Compound  Symmetry  Case  Method  Hole eff. mass (directional harmonic avg.) [m0]
cesium germanium tribromide  Pm-3m  constrained to the CsSnBr3 lattice  PBEsol  0.120